Calculated properties

We ran DFT-PBEsol on rocksaline MgMoN2 ((0001) biaxial strain, ε∥ = +3%, ε⊥ = 0) and found that its mean nearest-neighbour (NN) spacing is 2.154 Å, its shortest N–X distance (X in the first shell) is 2.141 Å and its maximum distance from N to its first-shell neighbors is 2.192 Å.
When HfFeNiSi2 (space group I-4m2, #119) is calculated with r²SCAN+rVV10, the computed band gap Eg is 0.00 eV.
We ran WC on MnAl (space group Cmcm, #63) and found that its N(E) within ~0.2 eV of EF is 0.575 states/eV per atom, its mean carrier speed at the Fermi energy is 3.737 10⁵ m/s, its spin polarisation of the electronic states near the Fermi level is -17.91 % and its max. atomic spin moment ms is 2.599 μ_B. In the lab, MnAl (τ, P4/mmm) shows an ordered moment of 1.94 μB (for Mn).
When zinc-blende InN (+2.4% axial strain in the [111] direction) is calculated with DFT (r2SCAN), the strain-induced change in total energy is 5.763 meV atom⁻¹ and the uniaxial stress (tension positive) is 5.137 GPa.